- hexagonal Nb<sub>3</sub>Os<sub>2</sub>CuSn<sub>3</sub>(10-10) slab (P-62m): r2SCAN E<sub>vac</sub> − E<sub>F</sub> 4.08 eV
- tetragonal LuOs<sub>2</sub>As<sub>2</sub>(001) slab (I4/mmm), terminated at a different atomic plane: r2SCAN+rVV10 E<sub>vac</sub> − E<sub>F</sub> 2.73 eV
- hexagonal ThIr<sub>2</sub>H<sub>2</sub>(21-31) slab (P6/mmm): r2SCAN+rVV10 E<sub>vac</sub> − E<sub>F</sub> 3.87 eV
- LaAsSe (P4/nmm), (001) surface: r2SCAN+rVV10 E<sub>vac</sub> − E<sub>F</sub> 5.77 eV
- tetragonal CaSi<sub>2</sub> (calcium disilicide) (I4<sub>1</sub>/amd), (213) slab: r2SCAN E<sub>vac</sub> − E<sub>F</sub> 3.43 eV
- KZr2TeS3 (I4/mmm), (001) surface: r2SCAN+rVV10 E<sub>vac</sub> − E<sub>F</sub> 4.78 eV
- LiO (Fm-3m), (311) surface: PBE E<sub>vac</sub> − E<sub>F</sub> 5.68 eV
- cubic Th<sub>3</sub>Sn(110) slab (Pm-3m): PBE E<sub>vac</sub> − E<sub>F</sub> 3.45 eV
- tetragonal LiNi<sub>2</sub>P<sub>2</sub>(103) slab (I4/mmm), ISPIN = 1: PBE E<sub>vac</sub> − E<sub>F</sub> 4.46 eV
- ThAu2 (P6/mmm), (0001) surface: r2SCAN E<sub>vac</sub> − E<sub>F</sub> 3.96 eV
- tetragonal LuPt<sub>2</sub>Si<sub>2</sub>(101) slab (I4/mmm): r2SCAN+rVV10 E<sub>vac</sub> − E<sub>F</sub> 3.79 eV
- orthorhombic YIr(130) slab (Cmcm): r2SCAN+rVV10 E<sub>vac</sub> − E<sub>F</sub> 3.75 eV